Calculated properties

Calculations on gaseous OsOCl (name: chlorooxoosmium) with binary-encounter-Bethe (BEB) theory on Hartree-Fock orbitals with an ωB97M-V threshold (remark: not checked against measurements; Hartree-Fock's electronic state may differ from DFT's) yield a maximum total electron-impact ionization cross section of 8.91 Å² and an electron energy at the peak of the ionisation cross section of 80 eV.

Calculations on gaseous Sn(OtBu)2 (name: bis(tert-butoxo)tin) with binary-encounter-Bethe (BEB) theory on Hartree-Fock orbitals with an ωB97M-V threshold (remark: not checked against measurements) yield a maximum total electron-impact ionization cross section of 27.5 Å² and an electron energy at the peak of the ionisation cross section of 77 eV.

Calculations on gaseous SeBr3 (name: selenium tribromide) with binary-encounter-Bethe (BEB) theory on Hartree-Fock orbitals with an ωB97M-V threshold (remark: not checked against measurements) yield a maximum total electron-impact ionization cross section of 15.5 Å² and an electron energy at the peak of the ionisation cross section of 62 eV.

With binary-encounter-Bethe (BEB) theory on Hartree-Fock orbitals with an ωB97M-V threshold, we obtain for gaseous CClBr2I (name: dibromochloroiodomethane) (remark: not checked against measurements) a maximum total electron-impact ionization cross section of 17.2 Å² and an electron energy at the peak of the ionisation cross section of 64 eV.